A surface Si atom (bonded to 3 Si, and to N of the adsorbate; 0.2 Å below the adsorbate-free surface's top heavy atom) beside the adsorbed product of the step HfCp(NMe2)3 → Hf(C5H5)(NMe2)2* + NMe2* on clean Si(100)-p(2×2) surface with asymmetric dimers (adsorption density 0.85 nm⁻²) was studied in HSE06 ΔSCF on r2SCAN+rVV10 geometries (remark: its lab check passed, but had no case like this; the product may have lower forms), where its binding energy E_b of the silicon 2p3/2 level with respect to the vacuum level of the surface without adsorbates (calibrated to one measured line) equals 104.55 eV and its XPS chemical shift of Si 2p3/2 from the substrate component equals 0.26 eV.